non-crystalline InGaZnO4, O atom (neighbours Zn at 2.09 Å (which has 5 O), Ga at 2.11 Å (5 O), In at 2.14 Å (5 O), In at 2.18 Å (5 O)), quenched structure 2, no defects, broadening of 1 eV, energy axis shifted so the ZnO peak matches experiment / LAK with a full core hole on r2SCAN geometries (remark: such values missed their lab check; a learned potential made the glass) / onset of the O K-edge absorption (where the cross-section reaches 0.25 Mb) 531.60 eV / centroid of the O K-edge absorption (over 528 to 548 eV) 538.39 eV / peak energy of the O K-edge absorption (1st of 5 peaks) 533.0 eV / peak energy of the O K-edge absorption (2nd of 5 peaks) 534.7 eV / peak energy of the O K-edge absorption (3rd of 5 peaks) 537.1 eV / peak energy of the O K-edge absorption (4th of 5 peaks) 540.4 eV